Simulation summary

gas-phase protolysis Pt(CH3)(NH2)2Cp + NH3 → Pt(NH2)3Cp + CH4; transition-state theory with Eckart tunneling on ωB97M-V//ωB97X-D3(BJ) (remark: this method missed its lab check on rates); log10 of the reaction probability per collision (100 °C, high-pressure limit) -28.4; log10 of the reaction probability per collision (200 °C, high-pressure limit) -23.5; log10 of the reaction probability per collision (300 °C, high-pressure limit) -20.2; log10 of the reaction probability per collision (400 °C, high-pressure limit) -17.9
aqueous-phase scission of the silicon–oxygen bond in SiF3-OSiH3 (a molecular model for SiO2) by the F⁻ ion, 4 further explicit waters, etchant at 1 mol/L, associative path; PBE0-D3(BJ)/SMD//B3LYP-D4 (remark: this method missed its lab check; in ωB97M-V/SMD it lies below a neighboring minimum, so is no barrier from that side); Gibbs energy of the third transition state relative to the separated reactants (2 H transfers, 25 °C) 2.3 kJ/mol; Gibbs energy of the fourth transition state relative to the separated reactants (H transfer, 25 °C) -0.4 kJ/mol
fluorinated rutile GeO2(110), with 5.6 terminal F and 5.6 bridging F per nm², etch step *GeF2 + *O + HF(g) + H2O(g) → *GeF2-F + *O-H + H2O(g) (HF splitting its H-F bond over GeF2 and O, with H2O as the proton's relay), at a site with one Ge that starts bonded to O at 1.84, O at 1.84, O at 1.86, O at 1.86, F at 1.92 and F at 1.92 Å, 1.07 nm² cell; RPBE//r2SCAN+rVV10 (remark: not checked against measurements; other bonds change too; sensitive to the slab's thickness; the products lie above the transition state; the saddle covers only part of the step); activation barrier (from the adsorbed state) 0.92 eV; transition-state energy (relative to the separated reactants) 0.57 eV; overall barrier (largest rise from any state to a later one, desorption included) 2.47 eV
Ta2O5 glass, reaction Ta-O + CH3OH → Ta-OCH3 + H-O of one molecule with one Ta-O bond, at one 2.11 Å bond picked as typical, with the attacked Ta bonded to 6 O, and the leaving O to 3 Ta at angles of 104° and 127° to the bond; r2SCAN+rVV10 (remark: not checked against measurements; a learned potential made the glass; other bonds change too; the search is unsure in glasses with a metal; includes a lasting rearrangement of the glass); energy of the molecule beside the bond before it reacts (relative to the free gas and the empty glass) 1.30 eV
H at the Σ7 (321)[-111] symmetric tilt grain boundary in bcc W, one solute atom per 0.94 nm²; DFT (PBEsol) (remark: the same calculation in r2SCAN missed its lab check); segregation energy from an interstitial site in bulk W (negative if bound) (most stable site) -1.02 eV
ZnS (F-43m), Br on S's site at the intrinsic stacking fault on (111), charge +1; r2SCAN meta-GGA (remark: not checked against measurements); segregation energy (on the site nearest the fault plane, negative if bound, from the side of the polar fault on which the guest's energy is lower) -0.001 eV; segregation energy (on the lowest site near the fault, negative if bound, from the side of the polar fault on which the guest's energy is lower) -0.012 eV
gaseous NHF, name: fluorohydridonitrogen; G0W0@ωB97X-D3(BJ)//ωB97X-D3(BJ) (remark: not checked against measurements); binding energy of occupied level 1 (counted from the highest, with levels of like energy grouped) 12.2 eV; binding energy of occupied level 2 (counted from the highest, with levels of like energy grouped) 12.7 eV; binding energy of occupied level 3 (counted from the highest, with levels of like energy grouped) 13.3 eV; binding energy of occupied level 4 (counted from the highest, with levels of like energy grouped) 16.6 eV; binding energy of occupied level 5 (counted from the highest, with levels of like energy grouped) 17.1 eV; binding energy of occupied level 6 (counted from the highest, with levels of like energy grouped) 17.5 eV
MeOH adsorbed on AlN(0001), with OH on three in four of the top Al atoms and H2O on the rest, coverage 1.00 per nm², intact; HSE06-D3//r2SCAN+rVV10 (remark: not checked against measurements; the slab has an unscreened polarization field; the surface is metastable, as it has a lower form); adsorption energy (negative if bound) -0.77 eV
non-crystalline In–Ga–Zn oxide with [In]:[Ga]:[Zn] = 3:1:1, In atom (neighbours O at 2.01, 2.14, 2.15 and 2.28 Å; H at 1.75 Å; nearest metal Ga at 2.97 Å; 1.75 Å from the defect) at an O vacancy with one H 2.7 Å away (charge -1; as H on metal; the missing O was bonded to 4 In; the metals nearest to the vacant site are In at 1.9 Å, In at 2.3 Å, In at 2.6 Å, In at 2.7 Å and In at 2.8 Å); HSE06 on r2SCAN geometries (remark: such values missed their lab check, which had only other elements; a learned potential made the glass; it may ionize in a larger cell; metals trap two of the electrons, and in HSE06 such forms are almost never as stable as charge +1); quadrupole coupling C_Q of ¹¹⁵In -375 MHz; field-gradient asymmetry η 0.16
Zr (P63/mmc), dissolved Li; RPBE on r2SCAN geometries (remark: the same calculation in r2SCAN missed its lab check); equilibrium activation energy of diffusion as an interstitial, from its most stable site 1.83 eV
amorphous SiO2 with a surface F coverage of 4.1 nm⁻², etch step (*O)SiF3 + HCl(g) → *OH + SiClF3(g) (HCl breaking the last Si-O back bond; once the site has reacted with 2 HF), at the Si that starts bonded to F at 1.56, F at 1.57, F at 1.57 and O at 1.60 Å, whose 1.60 Å bond breaks, 1.45 nm² cell; r2SCAN+rVV10 (remark: one patch of a glass that a learned potential made; one site of one small amorphous model; the surface is metastable, as it has a lower form; charges from the smooth valence density); Bader charge of the reacting O atom at the transition state -1.55 e; Bader charge of the reacting Si atom at the transition state 3.24 e; Bader charge of the reacting Cl atom at the transition state -0.57 e; Bader charge of the reacting H atom at the transition state 0.55 e
a-In-Zn-O (cation ratio In:Zn = 1:5), O atom (bonded to 1 In and 3 Zn at 1.99 to 2.12 Å), defect-free, quenched sample 3; r2SCAN meta-GGA (remark: such values missed their lab check; a learned potential made the glass); quadrupole coupling C_Q of ¹⁷O 2.27 MHz; field-gradient asymmetry η 0.56
HfF4(100), ligand transfer F* + TiCl4 → Cl* + TiFCl3, which hands Cl to a top Hf atom (originally bonded to 6 F; already with 1 Cl in place of as many F), 1.52 nm² cell; rev-vdW-DF2//r2SCAN+rVV10 (remark: not checked against measurements); adsorption energy before reaction (negative if bound) -0.53 eV; reaction energy (from the separated reactants to the separated products) 0.28 eV; reaction energy (from the separated reactants to the adsorbed products, before desorption) -0.12 eV; desorption energy of the gaseous product 0.40 eV
bare a-InGaZnO4, band of the antisymmetric C-H stretch of CH3 bonded to Ga (2 modes per cell) at the reacting site after the step AlMe2* → AlMe* + Me* (earlier: AlMe3 monomer dissociates at its bond to Me), 1.2 nm² cell; rev-vdW-DF2 (remark: one small patch, and a learned potential made the glass; the product may have lower forms); mean length of the stretching bonds 1.100 Å
Te-doped GaSb (F-43m, 5.5×10²⁰ cm⁻³, 3.12% of Sb sites substituted), periodic array of neutral dopants, at the undoped r2SCAN+rVV10 lattice, no spin-orbit coupling; LAK on r2SCAN geometries (remark: the same calculation in HSE06 missed its lab check); calculated change in the band gap on doping (between the host-like band edges) -0.012 eV
cubic TiC (Fm-3m, cubic), V_Ti–F complex, F next to 5 Ti and 2 C, host C displaced off the lattice sites, including the vacancy's formation, F taken from F2 gas, removed Ti referred to the pure element; PBEsol on rescaled r2SCAN geometries (remark: not checked against measurements); solution energy (without zero-point energy) 1.48 eV; solution energy (with zero-point energy from r2SCAN) 1.50 eV
zinc-blende InP (F-43m), Be on In's site next to Sn on In's site, charge 0, atom: Be with 4 P at 2.23 to 2.30 Å, part of the defect; r2SCAN ΔSCF (remark: such values missed their lab check, which had only other elements; one k-point can split like atoms by about 0.3 eV); core-level Be 1s binding-energy shift (relative to Be on In's site at charge -1) 0.32 eV
Ga at the Cu/TiN coincidence phase boundary with (111) planes facing each other and N-terminated TiN, one solute atom per 0.66 nm², matched at 4:3 surface cells, rotated by 30°, TiN strained by -2.4% and -2.4%; r2SCAN meta-GGA (remark: this method missed its lab check; an idealized interface, with no sites tried inside the TiN); Rice-Wang change in the work of separation per solute atom (negative if embrittling) (solute on the TiN fracture surface) -0.80 eV; change in the work of separation per area (solute on the TiN fracture surface) -0.19 J/m²
non-crystalline In–Ga–Zn oxide with [In]:[Ga]:[Zn] = 2:3:1, In atom (bonded to 5 O at 2.05 to 2.24 Å), defect-free, quenched sample 4; r2SCAN meta-GGA (remark: such values missed their lab check, which had only other elements; a learned potential made the glass); quadrupole coupling C_Q of ¹¹⁵In 135 MHz; field-gradient asymmetry η 0.70
non-crystalline In–Ga–Zn oxide with [In]:[Ga]:[Zn] = 1:4:1, O atom (of a hydroxyl; neighbours Ga at 1.94 Å (which has 5 O), In at 2.09 Å (5 O); H at 0.987 Å; 0.99 Å from the defect) at interstitial H (charge +1; as a hydroxyl; nearest metals Ga at 2.4 Å, Ga at 2.6 Å, In at 2.6 Å, Ga at 2.8 Å and Ga at 2.9 Å), 1 eV broadening, energy scale calibrated to ZnO's measured peak; r2SCAN with half a core hole (remark: not checked against measurements; a learned potential made the glass; includes a lasting rearrangement of the glass); peak cross-section of the O K-edge absorption (1st of 3 peaks) 0.56 Mb; peak cross-section of the O K-edge absorption (2nd of 3 peaks) 0.98 Mb; peak cross-section of the O K-edge absorption (3rd of 3 peaks) 1.54 Mb
bare TiO2(110) in the rutile structure, ordered monolayer of the carboxylic acid C12H25NO2 (R-COOH → RCOO* + H*, R = 11-aminoundecyl, H* on a surface anion), 5.23 molecules per nm², 2 per cell; BEEF-vdW on rev-vdW-DF2 geometries (remark: this kind of calculation missed its lab check; sensitive to the slab's thickness; such changes were mostly too negative; not every molecule is bonded to the surface; protons moved, so the layer isn't quite the equation's product); change in work function on coating (the step in the vacuum level, with no band bending) -2.05 eV
orthorhombic HfO2 (Pca2_1, orthorhombic), yttrium substitutional on hafnium, charge +1, spin 1, about C1 symmetry, nucleus: O with 3 Hf at 2.07 to 2.18 Å, 6.69 Å from the atom with the most spin; HSE06 hybrid DFT (remark: a lower, rearranged state exists; the defect's images may have set the spin's place; the electron may be partly the host's own); net p spin on the atom (in its PAW sphere) 0.036 electrons
cubic C (Fd-3m, cubic), C vacancy at the core of a Lomer edge dislocation, Burgers vector 1/2⟨110⟩, line along ⟨110⟩, glide plane (001), core structure: 5/7 ring, one defect per 10.1 Å of line; r2SCAN meta-GGA (remark: this method missed its lab check in Si; the crystal between the cell's cores is strongly sheared); binding energy to the dislocation (positive if they attract, Fermi level 0.05 eV above the valence band) 2.14 eV; binding energy to the dislocation (positive if they attract, Fermi level 3.5 eV above the valence band) 2.88 eV
titanium-doped HfO2, antipolar orthorhombic phase (Pbca), dopant concentration 6.25% of cation sites, clamped to the polar phase's (111) plane at -2% biaxial strain, in its own lowest orientation, one quasi-random Hf30Ti2O64 cell; r2SCAN meta-GGA (remark: not checked against measurements); calculated band gap (counting any defect levels) 3.49 eV
4H-SiC(0001) fully terminated by H on the top-layer Si atoms, one per atom, reaction Si-H* + ZnEt2 → Si-ZnEt* + C2H6 (ligand exchange on a hydrogen-ended surface), 0.98 nm² cell; r2SCAN+rVV10 (remark: on the hexagonally stacked one of this polytype's two terraces); length of the new Zn-Si bond in the product 2.36 Å
c-In2O3, complex of a zirconium substitutional on indium and interstitial oxygen, charge 0, spin 1/2, on the In site with 6 O at a mean 2.19 Å, about C1 symmetry, nucleus: O with 3 In at 2.11 to 2.23 Å and 1 Zr at 2.18 Å, 2.49 Å from the atom with the most spin; PBEsol on HSE06 geometries (remark: this charge is never the stable one); isotropic ¹⁷O hyperfine coupling a -7.35 MHz; axial ¹⁷O hyperfine coupling b (A∥ = a + 2b) -5.61 MHz; net spin on the atom (in its Voronoi cell) 0.032 electrons
non-crystalline ZrO2 layer over a non-crystalline SiO2 underlayer, Si atom (bonded to 1 H at 1.44 Å and 3 O at 1.60 to 1.64 Å; bonded to the added H; 3.0 Å into the amorphous SiO2 from the interface) at interstitial H (charge -1; 2.5 Å into the amorphous SiO2 from the interface) in a stack; r2SCAN ΔSCF on HSE06 geometries (remark: atoms' shifts narrowly missed their lab check; one small model of the interface; the frozen core made Si's shifts 12% too large in test molecules; not converged with the cell's size); core-level Si 2p binding-energy shift (relative to the mean line inside the amorphous SiO2 without the defect) -1.06 eV
bond-breaking step IrCl(CO)3* → Ir(CO)3* + Cl* on zinc-precovered iridium (111), 15.5 Zn nm⁻², 1.03 nm² cell; harmonic transition-state theory on r2SCAN+rVV10//rev-vdW-DF2 (remark: the same calculation in rev-vdW-DF2 missed its lab check on clean surfaces' barriers; it may split as it lands; DFT didn't follow the whole path; may be too fast, as any rise to the separated fragments isn't counted); log10 of the forward rate constant in s⁻¹ (200 °C) 10.6; log10 of the forward rate constant in s⁻¹ (300 °C) 11.0; log10 of the forward rate constant in s⁻¹ (400 °C) 11.2
tetragonal HfSiO4 (I4_1/amd, tetragonal), complex of a lanthanum substitutional on hafnium and hydrogen in an interstitial position, charge 0, atom: Si with 4 O at 1.58 to 1.70 Å, 2.2 Å from the defect; r2SCAN meta-GGA; Bader charge of Si (ground state) 3.19 e; change in the Bader charge of Si (from the perfect crystal) 0.00 e
ferroelectric o-phase (Pca21) Hf0.5Zr0.5O2 (001) layer between two grounded W (110) contacts, 8 cation planes thick, ordered alloy, bcc W strained to fit the film, abrupt single-domain model, polarization counted from cubic fluorite, with Nb in place of the metal of the electrode's first plane at its top interface, polarized away from the top interface; TASK on r2SCAN+rVV10 geometries (remark: not checked against measurements); shift of the top interface's electron barrier from the unmodified interface's -0.44 eV
non-crystalline In–Ga–Zn oxide with [In]:[Ga]:[Zn] = 1:1:2, Zn atom (bonded to 4 O; 3.12 Å from the defect) at an O vacancy with one H 3.1 Å away (charge -1; as H on metal; the missing O was bonded to 1 In, 1 Ga and 2 Zn; the metals nearest to the vacant site are In at 1.7 Å, In at 2.1 Å, Zn at 2.2 Å, Ga at 2.7 Å and Zn at 3.2 Å); r2SCAN meta-GGA (remark: such values missed their lab check; a learned potential made the glass; metals trap two of the electrons, and in HSE06 such forms are almost never as stable as charge +1; includes a lasting rearrangement of the glass); quadrupole coupling C_Q of ⁶⁷Zn -15.9 MHz; field-gradient asymmetry η 0.81
amorphous Si3N4 bearing fluorine and NH in a rearranged geometry, one impact of a neutral 35 eV Ar atom, incident along the normal, aimed at a point 0.1 Å from the middle of the widest gap between the top atoms, on a line that passes 0.24 Å from H 1.7 Å below the top and 0.37 Å from N 2.5 Å below the top, slab at 0 K, at the moment of the greatest force on the projectile; RPBE on r2SCAN geometries (remark: not checked against measurements; one trajectory, not a mean; a learned potential made the glass); potential energy (relative to the slab at rest and the projectile far away) 11.41 eV